Computed values

Sc2MnAlC (scandium manganese aluminum carbide) (space group P4/mmm, No. 123) | revTPSS (remark: doubtful: it includes the strain energy of another functional's geometry) | ΔE_mix vs. Pm-3m Mn3AlC and Pm-3m Sc3AlC 11.48 meV/atom